First-principles data

Ti impurity at the (11-21) symmetric tilt boundary with [1-100] tilt axis in hexagonal close-packed Ru, Ru substitutional site, 3.2 Å off the boundary plane, 1 solute/0.84 nm²
functional: r2SCAN
remark: this method missed its lab check
segregation energy from a substitutional site in bulk Ru (negative if bound): -0.08 eV